First-principles data

formula  space group  method  remark  ΔH_f [eV/atom]
cadmium metastannate  Pnma, #62  MACE-MPA-0+D3(BJ) (machine-learned potential)  -  -1.66
GeSiCSn  Pmm2, #25  DFT (PBEsol)  -  0.42
AsBiSe2Te  R3m, #160  r2SCAN+D3(BJ)  -  -0.16
GeGa2Te4  I-4m2, #119  LAK  doubtful: it includes the strain energy of another functional's geometry  0.08
TaNbV2O10  P4, #75  DFT (PBEsol)  -  -2.62
BaMgMoWO8  I-4, #82  BLYP  -  -2.56
HfTa2C3  Immm, #71  r2SCAN meta-GGA  -  -0.90
LiP2VSe6  C2  rev-vdW-DF2  -  -0.44
K2CuMnF6  Fm-3m, #225  PW91  doubtful: it includes the strain energy of another functional's geometry  -2.40
SbScSeTe2  R3m, #160  PET-OMAD-S (machine-learned potential)  doubtful: it includes the strain energy of another functional's geometry  -0.76
BiSbTe3  R3m, #160  rev-vdW-DF2  doubtful: it includes the strain energy of another functional's geometry  -0.17
Al2PAs  P-4m2, #115  PET-OMAD-S (machine-learned potential)  -  -0.49
Hg2SeTe  R-3m, #166  MACE-MPA-0 (machine-learned potential)  -  -0.05
Ti2TaNb2N5  C2/m, #12  vdW-DF2  doubtful: it includes the strain energy of another functional's geometry  -1.33
Hg2TeS  R-3m, #166  DFT (PBE)  -  0.04
TaNbCo6Al4  Pmm2, #25  r2SCAN meta-GGA  doubtful: it includes the strain energy of another functional's geometry  -0.41